Calculated properties

Crystal & System & Method & Remark & Result \\
\hline
isolated slab with 8 metal-atom layers built from bulk ferroelectric Pca21 HfO2 in the (100) orientation & polar axis along c, in-plane lattice parameters relaxed, areas refer to the as-cut cell, clean surfaces & r²SCAN+rVV10 & not checked against measurements & surface energy γ (mean of both faces) 1.83 J m⁻²; energy above the bulk monoclinic (P21/c) polymorph 404.7 meV per cation; energy of the parent bulk crystal relative to the bulk monoclinic (P21/c) phase 44.8 meV per cation; magnitude of the vacuum-level offset between the two faces 0.00 eV \\
isolated slab with 6 metal-atom layers built from bulk ferroelectric Pca21 Hf0.5Zr0.5O2 in the (010) orientation & P ∥ c, alternating Hf/Zr planes, 1×2 cell, clean & HSE06 on r²SCAN+rVV10 geometries & not checked against measurements; it may have no barrier to the lower form; only metastable & surface energy γ (mean of both faces) 1.83 J m⁻²; energy above the bulk monoclinic (P21/c) polymorph 571.6 meV per cation; magnitude of the vacuum-level offset between the two faces 0.00 eV \\
isolated slab with 5 metal-atom layers built from bulk ferroelectric Pca21 ZrO2 in the (111) orientation & polar c axis, F⁻ adsorption on the positive face and F-for-O substitution on the negative face, 1 of each per 46 Å² surface cell & one-shot HSE06 on r²SCAN+rVV10 orbitals and geometries & not checked against measurements & surface energy γ (mean of both faces, relative to the crystal and free HF and H2O at 0 K) 0.73 J m⁻²; ΔE vs. bulk m-phase (P21/c) and free HF and H2O at 0 K 269.9 meV per cation; energy of the parent bulk crystal relative to the bulk monoclinic (P21/c) phase 62.4 meV per cation; E(modified film + released H2O) − E(bare film + consumed HF), per pair of charges added to the faces -2.962 eV; ionisation potential shift relative to the clean slab (measured from the bulk valence band maximum, averaged over the two faces) -0.08 eV \\
unsupported (001) thin film of brookite-phase TiO2 with 6 cation layers & Miller indices referred to a 9.2 × 5.4 × 5.1 Å cell, 7 H2O adsorbed per 50 Å² surface cell on each side & PBEsol on r²SCAN+rVV10 geometries & the same calculation in r2SCAN+rVV10 missed its lab check & surface energy γ (mean of both faces, relative to the crystal and free H2O at 0 K) -1.00 J m⁻²; E_ads per H2O on the clean slab (negative if exothermic) -0.904 eV \\